Calculated properties

three-pulse thermal ALD process for Ti₅Si₃ with Ti(C₆H₆)₂ first, Si₂Cl₆ second and H₂ third on Si- and Ti-co-terminated Ti₅Si₃(0001), doses: 10 Pa for 2 s then 100 Pa for 10 s then 100 Pa for 10 s, with 5 s purges; a mean-field microkinetic model on rev-vdW-DF2 (worse than guessing on published processes) (remark: this model missed its lab check; growth from the precursor alone may be false; the model has no sink for the precursor's carbon, so any that stays limits growth; some by-products' volatility is assumed; saturation is unsure, as dense layers rebuild the surface; etching; that may be false, as this functional puts deposition too far uphill); net growth per cycle of silicon at a deposition temperature of 300 °C: -1.1 atoms/nm²; net growth per cycle of titanium at a deposition temperature of 300 °C: -1.8 atoms/nm²
thermal ALD of TiSi2 on Si-terminated C49-TiSi2(021) (axes a < c < b) from TiCpCl3, then SiH2I2, doses: 10 Pa for 2 s then 100 Pa for 10 s, with 5 s purges; a mean-field microkinetic model on optB88-vdW//rev-vdW-DF2 (worse than guessing on published processes) (remark: this model missed its lab check; the model has no sink for the precursor's carbon, so any that stays limits growth; some by-products' volatility is assumed; no growth of TiSi2, with solid C favoured; that may be false, as this functional puts deposition too far uphill); net growth per cycle of silicon at a deposition temperature of 300 °C: 0.00 atoms/nm²; net growth per cycle of titanium at a deposition temperature of 300 °C: 0.00 atoms/nm²; net growth per cycle of silicon at a deposition temperature of 400 °C: 0.00 atoms/nm²; net growth per cycle of titanium at a deposition temperature of 400 °C: 0.00 atoms/nm²
thermal ALD of ZrSi2 on Si-terminated ZrSi2(021) (axes c < a < b) from ZrCpCl3, then SiH2Cl2, doses: 10 Pa for 2 s then 100 Pa for 10 s, with 5 s purges; a mean-field microkinetic model on RPBE//rev-vdW-DF2 (worse than guessing on published processes) (remark: this model missed its lab check; the model has no sink for the precursor's carbon, so any that stays limits growth; some by-products' volatility is assumed; saturation is unsure, as dense layers rebuild the surface; no growth of ZrSi2; that may be false, as this functional puts deposition too far uphill); net growth per cycle of silicon at a deposition temperature of 100 °C: 0.00 atoms/nm²; net growth per cycle of zirconium at a deposition temperature of 100 °C: 0.00 atoms/nm²; net growth per cycle of silicon at a deposition temperature of 200 °C: 0.00 atoms/nm²; net growth per cycle of zirconium at a deposition temperature of 200 °C: 0.00 atoms/nm²; net growth per cycle of silicon at a deposition temperature of 300 °C: 0.00 atoms/nm²; net growth per cycle of zirconium at a deposition temperature of 300 °C: 0.00 atoms/nm²